DFT results

the gas-phase dissociative electron attachment e⁻ + SiO → Si⁻ + O / B2GP-PLYP-D3(BJ)//ωB97X-D3(BJ) (remark: not checked against measurements) / 0 K thermochemical threshold energy 6.85 eV
amorphous InGaZnO4 of low density (5.53 g/cm³), O atom (bonded to 1 In, 1 Ga and 2 Zn; 3.01 Å from the defect) at an O vacancy (charge 0; the missing O was bonded to 2 In, 1 Ga and 1 Zn; nearest metals Ga at 1.4 Å, Zn at 1.6 Å, In at 2.5 Å, In at 2.9 Å and Ga at 3.1 Å) / LAK on r2SCAN geometries (remark: such values missed their lab check; a learned potential made the glass) / oxygen-17 quadrupolar coupling C_Q -1.99 MHz
wurtzite AlN co-doped with Ga (8.33% of cation sites) and Y (8.33% of cation sites), 0 GPa, Al40Ga4Y4N48 quasirandom supercell, single configuration, one polar domain / DFT-LDA (remark: not checked against measurements) / stiffness tensor element c11 344 GPa / stiffness tensor element c12 143 GPa / stiffness tensor element c13 119 GPa / stiffness tensor element c33 324 GPa / stiffness tensor element c44 97 GPa
one Ru atom on free-standing monolayer 1T-TiS2 with two S vacancies, one in each face and as close as they can be / HSE06+rVV10 on r2SCAN+rVV10 geometries (remark: the same calculation in r2SCAN+rVV10 missed its lab check; includes a lasting relaxation of the sheet; the empty opening is metastable) / binding strength at the deepest site, measured from the isolated atom (positive if bound) 4.67 eV / energy at the penetration transition state, referenced to the free atom -3.61 eV / energy at the most stable site relative to an adatom on the pristine sheet -0.17 eV / transition-state energy of through-layer migration, adatom on the pristine layer as reference 0.89 eV
Ba-doped polar orthorhombic ZrO2 (Pca2₁) with Ba on 3.12% of cation sites and charge-compensating vacancies on 1.56% of O sites, (111)-oriented film at 0% epitaxial strain, biaxial, one Zr31BaO63 special quasirandom structure, uniform switching through the Pbcm phase, oxygen ions passing through the cation planes / r2SCAN+rVV10 (remark: not checked against measurements) / barrier height for polarization switching 126.3 meV per formula unit / energy difference between the reversed and initial states at fixed dopant positions -0.1 meV per formula unit / spontaneous polarization Ps (half the switched charge along c) 63.4 μC/cm² / spontaneous polarization Ps perpendicular to the film plane 36.9 μC/cm²
clean Si0.5Ge0.5(001)-2×1, strained to the lattice of Si (−2.0%), reaction BH3(g) → BH2* + H* (dissociative adsorption) at the two atoms of one dimer (bare Ge and bare Ge), 2.36 nm² cell / rev-vdW-DF2//r2SCAN+rVV10 (remark: r2SCAN+rVV10 missed its lab check on barriers; one random arrangement of the alloy) / activation barrier relative to the adsorbed state 0.19 eV / transition-state energy relative to the separated reactants -1.00 eV / backward reaction barrier 0.14 eV
pristine Cu(111), reaction HfCp2Cl2 → C10H9Cl2Hf* + H* (by C-H scission; HfCp2Cl2 = dichlorobis(cyclopentadienyl)hafnium), 0.88 nm² supercell, gas pressure 10 Pa / transition-state theory on rev-vdW-DF2//r2SCAN+rVV10 (remark: this method missed its lab check on sticking probabilities; assumes that the H is carried off) / log10(r_net / s⁻¹) per site at 150 °C, competing reactions neglected -7.9 / log10(r_net / s⁻¹) per site at 250 °C, competing reactions neglected -6.7 / log10(r_net / s⁻¹) per site at 350 °C, competing reactions neglected -5.8 / log10(r_net / s⁻¹) per site at 450 °C, competing reactions neglected -5.1
gas-phase formation of Ir(SiH3)(CO)3 and HCl from IrCl(CO)3 and SiH4 by silylation / transition-state theory with Eckart tunneling on r2SCAN-D4//ωB97X-D3(BJ) (remark: not checked against measurements) / log₁₀ of the rate coefficient in cm³ molecule⁻¹ s⁻¹ at 100 °C in the high-pressure limit -20.3 / log₁₀ of the rate coefficient in cm³ molecule⁻¹ s⁻¹ at 200 °C in the high-pressure limit -18.8 / log₁₀ of the rate coefficient in cm³ molecule⁻¹ s⁻¹ at 300 °C in the high-pressure limit -17.7 / log₁₀ of the rate coefficient in cm³ molecule⁻¹ s⁻¹ at 400 °C in the high-pressure limit -17.0
non-crystalline PdSi, rapidly cooled from the liquid state / r2SCAN on PBEsol geometries (remark: a learned potential made the glass) / density of states at the Fermi level 0.31 states/(eV atom) / energy above the Pnma crystal 0.186 eV/atom
the reaction SiI3CH3* → CH3* + SiI3* on Si-terminated TiSi(210) (axes b < c < a) / RPBE//rev-vdW-DF2 (remark: an adsorbate has partly split; only an estimate, as no saddle converged; further bonds break past the saddle) / activation barrier relative to the adsorbed reactant 1.50 eV
baddeleyite-type HfO2, hydrogen interstitial defect, charge state -1 / r2SCAN meta-GGA / Bader atomic charge at a single O site (distance to defect centre: 4.0 Å) -1.30 e / Bader atomic charge at a single Hf site (distance to defect centre: 4.0 Å) 2.64 e / Bader atomic charge at a single Hf site (distance to defect centre: 4.2 Å) 2.64 e
H-terminated Si(111) (one H per surface Si atom), etch step (*Si)SiH3 + HF(g) + H2O(g) → *SiH + H2O(g) + SiH3F(g) (HF breaking the last Si-Si back bond, with H2O as the proton's relay), 1.15 nm² supercell / HSE06-D3(BJ)//r2SCAN+rVV10 with a ωB97M-V cluster correction (remark: r2SCAN+rVV10 missed its lab check on barriers) / activation barrier relative to the adsorbed reactants 1.36 eV / transition-state energy relative to the separated reactants 0.73 eV / activation energy of the reverse reaction starting from the adsorbed products 2.12 eV